HSE06-D3(BJ)//r2SCAN+rVV10 with a ωB97M-V cluster correction run on H-terminated Ge(111) (one H per surface Ge atom), etch step (*Ge)3GeH + H2O(g) + NH3(g) → (*Ge)3Ge(OH) + H2(g) + NH3(g) (H2O replacing H, with NH3 as the proton's relay), 1.25 nm² supercell (remark: not checked against measurements) finished: E_coads (both molecules before reaction, negative when bound) = -0.53 eV, reaction energy from separated reactants to separated products = 0.06 eV, reaction energy from separated reactants to adsorbed products = -0.23 eV, E_des (both gaseous products together) = 0.29 eV
HSE06-D3(BJ)//r2SCAN+rVV10 run on amorphous Si3N4 with 4.3 NH2 and 4.3 NH per nm², etch step (*N)3Si(NH2) + HF(g) + NH3(g) → (*N)2SiF(NH2) + *NH + NH3(g) (HF breaking the Si-N back bond, with NH3 as the proton's relay), at the Si that starts bonded to N at 1.72, N at 1.75, N at 1.77 and N at 1.77 Å, whose 1.77 Å bond breaks, 1.16 nm² cell (remark: not checked against measurements; one patch of a glass that a learned potential made; one site of one small amorphous model; the surface is metastable, as it has a lower form) finished: E_coads (both molecules before reaction, negative when bound) = -1.33 eV
RPBE//r2SCAN+rVV10 run on Si(111), with one H on each top Si atom, etch step (*Si)2SiF2 + HF(g) + NH3(g) → (*Si)SiF3 + *SiH + NH3(g) (HF breaking the Si-Si back bond, with NH3 as the proton's relay; once the site has reacted with 1 HF), 1.15 nm² cell (remark: not checked against measurements) finished: E_coads of both molecules before reaction (negative if bound) = -0.50 eV, reaction energy from the separated reactants to the separated products = -0.74 eV, reaction energy from the separated reactants to the adsorbed products, before desorption = -0.53 eV, E_des(product) = -0.21 eV
r2SCAN+rVV10 run on hydroxylated monoclinic ZrO₂ (1̄11) slab, 4.5 bridging OH per nm², etch step *Zr + *OH + HF(g) + NH3(g) → *Zr-F + H2O(g) + NH3(g) (HF turning OH into H2O, with NH3 as the proton's relay), surface unit cell of 1.33 nm² (remark: not checked against measurements) finished: E_coads of both molecules before reaction (negative if bound) = -1.96 eV, reaction energy from the separated reactants to the separated products = -0.51 eV, reaction energy from the separated reactants to the adsorbed products, before desorption = -2.39 eV, combined desorption energy of the two gas-phase products = 1.88 eV
r2SCAN+rVV10 run on a-SiO₂ surface, OH coverage 4.1 nm⁻², etch step (*O)3Si(OH) + HF(g) + NH3(g) → (*O)3SiF + H2O(g) + NH3(g) (HF replacing OH, with NH3 as the proton's relay), initial Si site coordination: 4 O at 1.60/1.63/1.64/1.64 Å, A_cell = 1.45 nm² (remark: not checked against measurements; one patch of a glass that a learned potential made; one site of one small amorphous model; the surface is metastable, as it has a lower form) finished: E_coads of both molecules before reaction (negative if bound) = -1.83 eV, reaction energy from the separated reactants to the separated products = -0.27 eV, reaction energy from the separated reactants to the adsorbed products, before desorption = -1.21 eV, combined desorption energy of the two gas-phase products = 0.94 eV
RPBE//r2SCAN+rVV10 run on Si₀.₅Ge₀.₅(100)-(2×1):H (one H per dimer atom), etch step (*Ge)(*GeH)(*Si)Si(OH) + H2O(g) + H2O(g) → (*GeH)(*Si)Si(OH)2 + *GeH + H2O(g) (H2O breaking the Si-Ge back bond, with a second H2O as the proton's relay), reactant geometry at Si: r(Si–O) = 1.66, r(Si–Si) = 2.36, r(Si–Ge) = 2.40 and 2.47 Å, scissile bond 2.40 Å, A_cell = 1.22 nm² (remark: not checked against measurements; one random arrangement of the alloy) finished: E_coads (both molecules before reaction, negative when bound) = -0.21 eV, reaction energy from separated reactants to separated products = 0.36 eV, net energy change from separated reactants to separated products at the best site located = 0.33 eV, reaction energy from separated reactants to adsorbed products = 0.39 eV, E_des of the gaseous product = -0.03 eV